Simulation summary

crystal, method, valence band offset of KF with respect to K₃OI [eV], conduction band offset of KF with respect to K₃OI [eV]
"Fm-3m KF(100) on Pm-3m K3OI(100), fit 2", r²SCAN+rVV10 with HSE06 band edges, -4.79, 1.25